DD-PBE0 predicts that a neutral Tl-on-Fr antisite in Fr2NaTlCl6 (Fm-3m) (40-atom cell) has a calculated energy gap between occupied and unoccupied states of 4.505 eV.
HISS predicts that a (100)-oriented surface of orthorhombic ordered CdSe₀.₄Te₀.₆ (Imm2) (9.0 Å film) has an E_vac − E_CBM of 3.8 eV.
r2SCAN+D3(BJ)-ATM gives the V_In⁰ defect (site 2 of 2) in orthorhombic Au₁₂CuIn₃ (Amm2) (32-atom cell, from the pure elements) an E_form of 1.2 eV.
MACE-MPA-0+D3(BJ) (machine-learned potential) gives a (010)-oriented surface of orthorhombic BaZnO₂ (barium zincate) (Pna2₁) (3.7 Å film) a surface formation energy of 0.6 J/m^2.
vdW-DF-cx gives a (110)-oriented surface of cubic RuFeIrSi (F4̄3m) (8.3 Å film) an electronic DOS in a window of about ±0.2 eV centered on the Fermi energy of 0.850 states/eV per atom, a DOS spin polarization near EF of -1.07 % and a maximum local spin moment of 3.183 μB.
vdW-DF3-opt2 predicts that the Sr_Hf defect in tetragonal Hf₂Ge (I4/mcm) (1 in 16) has an electronic DOS in a window of about ±0.4 eV centered on the Fermi energy of 0.607 states/eV per atom.
HSE06 gives CoNi3Cu10 (C2) a calculated VBM–CBM gap of 0.0 eV.
SevenNet-l3i5 (machine-learned potential) gives tetragonal Pt₁₂Co₂Ni (I4/m) an average volume per atom of 15 A^3/atom.
PBEsol+DMFT predicts that orthorhombic Ti₂Pt₃ (Fmmm) has a largest long-lived d-shell local moment in the paramagnetic state of 0.081 μB, a largest unscreened (instantaneous) d-shell local moment of 1.553 μB and a m*/m_band of 1.108.
HSE06 predicts that a (110)-oriented surface of tetragonal LaRhGe (I4₁md) (12.2 Å film) has a workfunction of 3.4 eV.
PBEsol predicts that the (010) surface of Li2TaO3 (C2/m) (4.4 Å film) has a VBM depth below vacuum of 4.7 eV.
HSE06 gives a (0001) film of Co₃Pd (about 8 Å thick, with W for the outermost Pd) a net magnetization of 1.3 μ_B/atom.
LDA predicts that tetragonal IrRh₂Pt₁₂ (I4/m) has a calculated VBM–CBM gap of 0.0 eV.
PBEsol predicts that a neutral Cu-on-Ni antisite in ScNi4Cu (F-43m) (24-atom cell) has an electronic DOS in a window of about ±0.4 eV centered on the Fermi energy of 0.931 states/eV per atom.
r2SCAN gives orthorhombic Mg₄Hf₄SbAs₃ (Amm2) a transverse elastic wave velocity in the polycrystal of 2.450 km/s and a Debye temperature from elastic wave velocities of 294.9 K.
LDA predicts that the Mn_Te⁰ defect in monoclinic MnTe₂S₆ (C2/m) (27-atom cell) has a net magnetic moment of the simulation cell (spin only) of 12 μB and a maximum local spin moment of 3.265 μB.
optPBE-vdW predicts that Ag substituting for Pt in PtPdCuSn (I-4m2) (1 in 8) has an electronic DOS in a window of about ±0.4 eV centered on the Fermi energy of 0.407 states/eV per atom.
LDA predicts that trigonal TaB₂ (tantalum diboride) (P3̄m1) has an electronic DOS in a window of about ±0.4 eV centered on the Fermi energy of 0.336 states/eV per atom.
rSCAN gives a neutral Hf vacancy in HfRhSi (Pnma) (24-atom cell) an electronic DOS in a window of about ±0.4 eV centered on the Fermi energy of 0.557 states/eV per atom.
When CrSi (P213) is measured, the band gap is 0 eV (metallic, no gap). HISS gives tetragonal CrSi (chromium monosilicide) (P4/nmm) a calculated VBM–CBM gap of 0.0 eV.
HSE06 predicts that a neutral Si-on-C antisite in RbLaSiC4N8 (I-4) (30-atom cell) has a calculated max. energy gap near EF of 4.377 eV and a calculated energy gap between occupied and unoccupied states of 4.377 eV.
r2SCAN predicts that Ga substituting for Sb in ZrPd2Sb (P63/mmc) (1 in 8) has an electronic DOS in a window of about ±0.4 eV centered on the Fermi energy of 0.509 states/eV per atom.
r2SCAN gives a (100)-oriented surface of tetragonal SrCd₂Ge₂ (I4/mmm) (6.7 Å film) a surface formation energy of 0.8 J/m^2.
PBEsol predicts that the (001) surface of Rh4Pt (I4/m) (7.6 Å film) has a calculated VBM–CBM gap of 0.0 eV.